Crystal  Case  Method  Remark  Result
Nb(110) with 0.8 Cl per nm² on its terrace  etch step *NbO + *Cl → NbOCl(g) (the Nb is an adatom, and takes Cl from the terrace), 1.23 nm² cell  r2SCAN+rVV10  not checked against measurements; the open-shell product is less sure; the saddle may be that of another motion  highest overall barrier between any state and a later state, with the desorption step counted 5.93 eV
AlN(10-10) terminated by Al–NH2 and N–H groups (one per surface Al and N, respectively)  reaction N-H* + GaMe3 → N-GaMe2* + CH4 (first ligand exchange), 0.93 nm² cell  rev-vdW-DF2//r2SCAN+rVV10  r2SCAN+rVV10 missed its lab check on barriers; includes a rearrangement after desorption  overall barrier height including desorption, max(Ej − Ei) over all states i and later states j 1.34 eV
H-passivated Si(001)-(2×1) with −3.0% biaxial in-plane strain  reaction H(g) + H* → H2(g) (abstraction by a radical) at a surface Si atom, 2.22 nm² cell  HSE06-D3(BJ)//r2SCAN+rVV10 with a CCSD(T) cluster correction  r2SCAN+rVV10 missed its lab check on barriers; no saddle was found  energetic span δE, max(Ej − Ei) with state j after state i, desorption included 0.05 eV
a-InGaZnO4 with 6.9 OH/nm²  etch step *In + *OH + HBr(g) → *In-Br + H2O(g) (HBr turning OH into H2O, with its Br going to In), 1.16 nm² cell  ωB97M-V//r2SCAN+rVV10  not checked against measurements; no saddle was found; one patch of a glass that a learned potential made; the barrier from the intact adsorbed state is unknown; the surface is metastable, as it has a lower form  highest overall barrier between any state and a later state, with the desorption step counted 0.35 eV
O diffusing outward at the Pd(100) surface  1.6 O atoms/nm², from its most stable site up to 2.15 Å deep to that on the surface  r2SCAN+rVV10 on rescaled rev-vdW-DF2 geometries  -  overall activation barrier Ea (not ZPE-corrected) 0.07 eV
hydroxylated m-ZrO2(001) with 7.5 bridging OH groups per nm²  reaction O-H* + Hf(NMe2)4 → O-Hf(NMe2)3* + HNMe2 (first ligand exchange), 1.07 nm² cell  rev-vdW-DF2//r2SCAN+rVV10  r2SCAN+rVV10 missed its lab check on barriers; no saddle was found; the barrier from the intact adsorbed state is unknown  energetic span δE, max(Ej − Ei) with state j after state i, desorption included 0.48 eV
bare amorphous HfO2 surface  etch step (*Br)2(*O)2HfBr2 → the surface without it + HfBr4(g) (HfBr4 leaving; once the site has reacted with 4 HBr), 1.19 nm² cell  RPBE//r2SCAN+rVV10  not checked against measurements; a lower path may exist; it's only for a move to another site; one patch of a glass that a learned potential made; other bonds change too; the saddle may be that of another motion  highest overall barrier between any state and a later state, with the desorption step counted 0.83 eV
inward diffusion of O at the Al/Sc-terminated Al3Sc(111) surface  1.1 O atoms/nm², from its most stable site on the surface to that up to 2.15 Å deep  rev-vdW-DF2  not checked against measurements  overall activation barrier Ea (not ZPE-corrected) 1.47 eV; ZPE correction to Ea -0.02 eV; pre-exponential factor at 300 °C 7.9e+12 s⁻¹
inward migration of P at the Al3Ta(110) surface with Al termination  1.4 P atoms/nm², from its most stable site on the surface to that 2.15 to 5 Å deep  RPBE on rescaled rev-vdW-DF2 geometries  not checked against measurements; the saddle leads to a state with a displaced host atom  overall activation barrier Ea (not ZPE-corrected) 4.67 eV
H outdiffusion at Ir(211) (stepped surface)  the most weakly bound atom of an adsorbed layer of 9.6 H atoms/nm² (7 per cell), with the others left on the surface, from its most stable site up to 2.15 Å deep to that on the surface  r2SCAN+rVV10 on rescaled rev-vdW-DF2 geometries  not checked against measurements  overall activation barrier Ea (not ZPE-corrected) 0.02 eV
β-Si3N4(0001) with surface group densities of 6.0 nm⁻² for NH2 and 6.0 nm⁻² for NH  etch step (*N)2(*NH)Si(OH) + HF(g) + H2O(g) → (*N)2SiF(OH)···*NH2 + H2O(g) (HF adding across the Si-N back bond (to *NH), with H2O as the proton's relay), 1.50 nm² cell  HSE06-D3(BJ)//r2SCAN+rVV10 with a ωB97M-V cluster correction  r2SCAN+rVV10 missed its lab check on barriers; a better way to the gas may need less  maximum energy increase from any state to any later state along the reaction path, counting desorption 1.87 eV
C diffusion into the Al-terminated θ-CuAl2(001) surface  1.4 C atoms/nm², from its most stable site up to 2.15 Å deep to that 2.15 to 4.3 Å deep  r2SCAN+rVV10 on rescaled rev-vdW-DF2 geometries  not checked against measurements  overall activation barrier Ea (not ZPE-corrected) 0.55 eV
Pt(111) with 0.9 Cl per nm² on its terrace  etch step *PtCl2 + *Cl → PtCl3(g) (the Pt is an adatom, and takes Cl from the terrace), 1.07 nm² cell  RPBE//r2SCAN+rVV10  not checked against measurements; a higher saddle may lie on the way; its electronic state is in doubt; the open-shell product is less sure  highest overall barrier between any state and a later state, with the desorption step counted 2.27 eV
hydroxylated bixbyite In2O3(111) with 3.4×10¹⁴ cm⁻² bridging OH groups  reaction O-H* + In(NMe2)3 → O-In(NMe2)2* + HNMe2 (first ligand exchange), 1.78 nm² cell  rev-vdW-DF2//r2SCAN+rVV10  r2SCAN+rVV10 missed its lab check on barriers; no saddle was found; the barrier from the intact adsorbed state is unknown; the path is probably at a poor site  energetic span δE, max(Ej − Ei) with state j after state i, desorption included 0.77 eV
H diffusing outward at the Cu(111) surface  the most weakly bound atom of an adsorbed layer of 15.8 H atoms/nm² (8 per cell), with the others left on the surface, from its most stable site 2.15 to 4.3 Å deep to that up to 2.15 Å deep  BEEF-vdW on rescaled rev-vdW-DF2 geometries  not checked against measurements; the saddle leads to a state with another adatom moved  overall activation barrier Ea (not ZPE-corrected) 0.16 eV
NiAl(110) with 4.3 F per nm² on its terrace  etch step *NiF + *F → NiF2(g) (the Ni is an adatom, and takes F from the terrace), 0.92 nm² cell  RPBE//r2SCAN+rVV10  not checked against measurements; a higher saddle may lie on the way; the open-shell product is less sure  highest overall barrier between any state and a later state, with the desorption step counted 2.68 eV
Cl-covered Rh(111) (1.0 Cl atoms per nm² on the terrace)  etch step *Rh + *Cl → RhCl(g) (the Rh is an adatom, and takes Cl from the terrace), 0.99 nm² cell  r2SCAN+rVV10  not checked against measurements; its electronic state is in doubt; r2SCAN+rVV10's magnetism here may be an artefact; the open-shell product is less sure  highest overall barrier between any state and a later state, with the desorption step counted 4.25 eV
low-cristobalite SiO2(101) carrying 4.9 single silanol (≡Si–OH) sites per nm²  etch step (*O)2Si(OH)2 + H2O(g) + NH3(g) → (*O)Si(OH)3 + *OH + NH3(g) (H2O breaking the Si-O back bond, with NH3 as the proton's relay; once the site has reacted with 1 H2O), 1.63 nm² cell  HSE06-D3(BJ)//r2SCAN+rVV10  r2SCAN+rVV10 missed its lab check on barriers; a better way to the gas may need less; a higher saddle may lie on the way; the saddle covers only a later part of the step  maximum energy increase from any state to any later state along the reaction path, counting desorption 1.26 eV
F-covered Mo(110) (8.0 F atoms per nm² on the terrace)  etch step *MoOF2 + *F → MoOF3(g) (the Mo is an adatom, and takes F from the terrace), 1.12 nm² cell  r2SCAN+rVV10  not checked against measurements; the open-shell product is less sure  highest overall barrier between any state and a later state, with the desorption step counted 4.23 eV
Cl-covered W(110) (3.5 Cl atoms per nm² on the terrace)  etch step *WOCl + *Cl → WOCl2(g) (the W is an adatom, and takes Cl from the terrace), 1.13 nm² cell  r2SCAN+rVV10  not checked against measurements; the open-shell product is less sure  highest overall barrier between any state and a later state, with the desorption step counted 6.34 eV
outward diffusion of O at the Si-terminated MnP-type RhSi(011) surface  axes b < a < c, 1.3 O atoms/nm², from its most stable site 2.15 to 4.3 Å deep to that up to 2.15 Å deep  BEEF-vdW on rescaled rev-vdW-DF2 geometries  not checked against measurements; a whole plane shifted sideways, so it may depend on the slab's size  overall activation barrier Ea (not ZPE-corrected) 0.12 eV
outward diffusion of B at the Al-terminated RuAl(100) surface  1.4 B atoms/nm², from its most stable site up to 2.15 Å deep to that on the surface  BEEF-vdW on rescaled rev-vdW-DF2 geometries  not checked against measurements; metastable, as a structure with a displaced host atom lies lower  overall activation barrier Ea (not ZPE-corrected) 0.95 eV
H diffusing outward at the Ru(10-10) surface  1.4 H atoms/nm², from its most stable site 2.15 to 4.3 Å deep to that up to 2.15 Å deep  RPBE on rescaled rev-vdW-DF2 geometries  -  overall activation barrier Ea (not ZPE-corrected) 0.68 eV
H:Si0.5Ge0.5(100)-2×1 (two H per dimer, one on each atom)  reaction Si-H* + SiH(NMe2)3 → Si-SiH(NMe2)2* + HNMe2 (ligand exchange on a hydrogen-ended surface), 1.22 nm² cell  RPBE//r2SCAN+rVV10  not checked against measurements; includes a rearrangement after desorption; one random arrangement of the alloy  energetic span δE, max(Ej − Ei) with state j after state i, desorption included 1.80 eV